Crystal; Symmetry; Case; Method; Isotropic part of the surface stress tensor (positive for tension) [N/m]
half-Heusler ScAuSn(100) surface; -; top layer a half-occupied layer of Au, then ScSn; r²SCAN; 0.4
Ba6Si2O(10-1) surface; P21/c, monoclinic; top layer Ba, then Ba and Ba; r²SCAN; 1.0
intermetallic Y10NiAl3(10-10) surface; P63/mmc, hexagonal; top layer a half-occupied layer of Y, then Y; r²SCAN; 1.1
Y3InO (yttrium indium oxide); Ama2, orthorhombic; (010) face, top layer In, then 3 Y; r²SCAN+rVV10; 0.4
Ba3Ru2IrO9 (barium ruthenium iridium oxide); R-3m, rhombohedral; (01-12) face, top layer a half-occupied layer of O, then BaO; r²SCAN; 0.7
intermetallic Li2Sr3(100) surface; P42/mnm, tetragonal; top layer a half-occupied layer of Sr, then 2 Li; r²SCAN; 0.1
TiVF6 (titanium vanadium fluoride); Fm-3m, cubic; (210) face, top layer F (out of TiVF4), then a half-occupied layer of F, TiVF3 (out of TiVF4) and 2 F; r²SCAN+U; -0.2
intermetallic Li2AgPb(100) surface; F-43m, cubic; top layer a half-occupied layer of LiAg, then LiPb; r²SCAN; 0.6
ZrNiSi (zirconium nickel silicide); Pnma, orthorhombic; (001) face, top layer Ni, then Si; r²SCAN; 1.0
D019 Ti3Ga(10-10) surface; P63/mmc, hexagonal; top layer TiGa, then 2 Ti; r²SCAN; 2.6
NiAs-type RhBi(0001) surface; -; top layer a half-occupied layer of Rh, then Bi; r²SCAN; 2.0
vanadium metal (V); Pmma, orthorhombic; (210) face, top layer V, then V; r²SCAN; 2.3
Ca3Al2P4; C2/c; (110) surface, ending in Ca over P; r²SCAN; 0.4
Y2Se3; Fddd; (001) surface, ending in YSe2 over Y2Se2; r²SCAN+rVV10; 0.0
LaMn2Si2B(101) surface; P4/mmm, tetragonal; top layer a half-occupied layer of MnB, then Si; r²SCAN; 1.1
Ti4O3N(110) surface; Pm-3m, cubic; top layer a half-occupied layer of Ti2O2, then Ti2ON; r²SCAN; 3.0